DFT results

Crystal  Space group  Functional  Remark  Theoretical energy gap [eV]
Nd2CoAl4Ge2  I4/mmm  DFT (r2SCAN)  4f levels left out  0.00
Cu₂HgIn₂  P4/mbm  DFT (r2SCAN)  -  0.00
MgCd₂ZnTe₄  I4̄  DD-r²SCANH with spin-orbit coupling  -  2.18
half-Heusler TiPdSn  -  hybrid DFT (HSE06)  -  0.74